Cu3TeS3F (space group R3m)
functional: r2SCAN
direction-averaged hole mass mh (harmonic mean): 0.707 mₑ
modulus of rigidity (Hill average): 20.19 GPa
VRH Young's modulus: 55.10 GPa
elastic modulus C11: 109.5 GPa
elastic modulus C12: 49.54 GPa

GeZrF6 (space group Cmme)
functional: LDA
remark: doubtful
direction-averaged hole mass mh (harmonic mean): 1.352 mₑ

AsH4Br (space group P4/nmm)
functional: rev-vdW-DF2
remark: doubtful: two programs disagree under rev-vdW-DF2
direction-averaged hole mass mh (harmonic mean): 1.255 mₑ

C4H5NO3 (space group P212121), pressurized to 2 GPa
functional: MS1
remark: doubtful
direction-averaged hole mass mh (harmonic mean): 6.520 mₑ

Ba2AsBr (space group R-3m)
functional: PBEsol
remark: doubtful
direction-averaged hole mass mh (harmonic mean): 1.133 mₑ

hexagonal tungstic oxide (space group P6/mmm), shear strain of +3.38% between the [1-100] and [0001] directions
functional: HSE06
remark: doubtful
direction-averaged hole mass mh (harmonic mean): 1.736 mₑ

Rb2Na2Pb4SbAs3 (space group Cm), +1% biaxial strain in the (001) plane
functional: PBEsol
remark: doubtful: the gap is so narrow that the bands may be inverted
direction-averaged hole mass mh (harmonic mean): 0.411 mₑ

Ni2ZrSnO6 (space group R3), ferromagnetic
functional: HLE17
remark: doubtful
direction-averaged hole mass mh (harmonic mean): 2.140 mₑ

LiLa2FeO6 (space group R-3)
functional: HISS
remark: not the ground state
direction-averaged hole mass mh (harmonic mean): 1.445 mₑ
largest on-site spin moment: 2.818 Bohr magnetons

BaMoO4 (space group I41/a), at 16 GPa
functional: HSE06
remark: doubtful
direction-averaged hole mass mh (harmonic mean): 2.325 mₑ

perovskite potassium trifluorozincate, (110) biaxial strain, ε∥ = +2.4%, ε⊥ = 0
functional: r2SCAN
remark: doubtful
direction-averaged hole mass mh (harmonic mean): 1.199 mₑ

Cu2ZnTiS4 (space group Pmn21)
functional: BLYP
direction-averaged hole mass mh (harmonic mean): 0.954 mₑ

wolframite-type indium orthovanadate (space group P2/c), +1% (100) biaxial strain
functional: optB88-vdW
direction-averaged hole mass mh (harmonic mean): 1.168 mₑ

LaLuV2O8 (space group I-4m2), -2.4% (100) biaxial strain
functional: r²SCAN+rVV10
remark: doubtful
direction-averaged hole mass mh (harmonic mean): 1.466 mₑ

Hf3ZrO8 (space group R-3m)
functional: r2SCAN
direction-averaged hole mass mh (harmonic mean): 0.713 mₑ

Cs4Pb4I3Cl9 (space group Pm)
functional: PBEsol
remark: doubtful
direction-averaged hole mass mh (harmonic mean): 1.657 mₑ